At the r2SCAN+rVV10 level, SiH4 adsorbed on bare Ta(110) (coverage 0.81 per nm², reacted: split into SiH (on Ta) and 3 × H (on Ta), 3 Si-H bonds opened) shows a shortest adsorbate–surface Si–Ta distance of 2.53 Å and a shortest adsorbate–surface H–Ta distance of 1.99 Å.

At the rev-vdW-DF2 level, SiF3 adsorbed on Si-terminated TaSi2(10-12) shows a shortest Si-Ta distance (adsorbate Si, surface Ta) of 2.64 Å and a d_max(F-Si) within the adsorbate of 1.62 Å.